* free-standing (211) slab of antipolar orthorhombic (Pbca) Hf0.5Zr0.5O2 with 5 cation layers, indexed with a 10.0 × 5.2 × 5.1 Å unit cell, Hf and Zr alternating plane by plane, lateral cell vectors relaxed, areas per the as-cut cell, unpassivated faces: r2SCAN+rVV10 (remark: not checked against measurements; the k-mesh can miss a band edge) ionization potential (IP) at the face with the higher vacuum level 7.16 eV, IE (lower-E_vac face) 7.11 eV, E_vac − E_CBM at the surface with the higher vacuum level 3.08 eV, E_vac − E_CBM on the side where the vacuum level is lower 3.02 eV, calculated band gap Eg (counting any surface states) 4.1 eV
* unsupported 6-cation-layer (100) slab cleaved from ferroelectric o-ZrO2 (Pca21), c-polar, 1×2 surface cell (51 Å²), clean faces, 1 Ta_Zr + 1 N_O, both at the outermost cation layer: r2SCAN+rVV10 (remark: not checked against measurements; the k-mesh can miss a band edge) E_vac − E_VBM at the surface closest to the dopants 7.24 eV, IP (far surface) 7.51 eV, E_vac − E_CBM at the surface near the dopants 3.50 eV, E_vac − E_CBM at the far surface 3.77 eV, calculated band gap Eg (counting any surface states) 3.7 eV
* unsupported 6-cation-layer (100) slab cleaved from ferroelectric o-HfO2 (Pca21), polar axis c, 1×2 cell, bare, doped with 1 N for O and 1 F for O per 51 Å² cell, dopants in the second cation layer: r2SCAN+rVV10 (remark: not checked against measurements; the doped film is only metastable; the k-mesh can miss a band edge) E_vac − E_VBM at the surface closest to the dopants 7.25 eV, IP (far surface) 7.67 eV, E_vac − E_CBM at the surface near the dopants 3.33 eV, E_vac − E_CBM at the far surface 3.75 eV, calculated band gap Eg (counting any surface states) 3.9 eV